| formula | symmetry | case | theory | enthalpy relative to the P42/mnm phase [meV per atom] |
|---|---|---|---|---|
| CS2 | Cmce | at 2 GPa | rVV10 | -25.04 |
| CSe2 | P42/mnm | at 3 GPa, started as P41212 | rVV10 | -0.27 |